First-principles data

KCN (potassium cyanide) (Pmmn), (001) surface, 21.1 Å film by HSE => ionization potential 7.44 eV
MgRa$_2$Sb$_2$ (Ibam) by HSE => calculated largest spacing between adjacent energy levels near the Fermi level 1.282 eV, calculated ε(lowest unoccupied) − ε(highest occupied) 1.282 eV
AgCl$_6$CsTe (11$\bar{2}$0) (P312), 10.4 Å film by HSE => electron affinity χ 4.25 eV
HgTe (mercury(II) telluride) (P3$_2$21), Ca-on-Hg substitution (CaHg), 1 in 12 by r²SCAN => calculated largest spacing between adjacent energy levels near the Fermi level 0.782 eV, calculated ε(lowest unoccupied) − ε(highest occupied) 0.782 eV; vs measured: undoped HgTe (zincblende, F-43m): band gap 0.0 eV (298 K, zero-gap, direct)
Ir$_2$VW (Imma) by HISS (remark: doubtful: it includes the strain energy of another functional's geometry) => mixing enthalpy with respect to Cmmm VIr and Cmmm WIr 20.45 meV/atom
sodalite-type C4A3, Sb-on-Ca substitution (SbCa), 1 in 8 by HSE (remark: doubtful: it includes the strain energy of another functional's geometry) => energy of substitution 6.86 eV
NiScSi$_3$ (100) (Cmmm), 7.6 Å film by GGA-PBEsol => surface energy per unit area 1.71 J m-2
In9GaSn2 (Pmmm) by PET-OMAD-S (machine-learned potential) (remark: doubtful: it relaxed to a cell whose proportions differ from the given one's by over 8%) => isotropic shear modulus μ (Hill approximation) 4.84 GPa, modulus of elasticity (Hill average) 14.01 GPa, Poisson's ratio from the Hill-averaged bulk and shear moduli 0.446, speed of sound (longitudinal, polycrystalline) 2.601 km s⁻¹, speed of sound (shear waves, polycrystal) 0.811 km s⁻¹, Debye temperature derived from elastic moduli 93.81 K
AlCo$_2$W (110) (P4/mmm), 9.6 Å film by WC (remark: doubtful: it includes the strain energy of another functional's geometry) => surface energy per unit area 3.00 J m-2
SbSc$_2$Se (001) (Pnma), 13.4 Å film by PET-OMat-S (machine-learned potential) => surface energy per unit area 1.01 J m-2
As$_2$AuCs$_3$K$_2$, thin (11$\bar{2}$0)-oriented layer, about 9 Å thick (on the ordered crystal's own axes), with In for the outermost Au by TM => calculated E$_g$ 0.00 eV
Br$_3$KSr (110) (Cmcm), 12.6 Å film by HSE => calculated minimum direct band gap 5.027 eV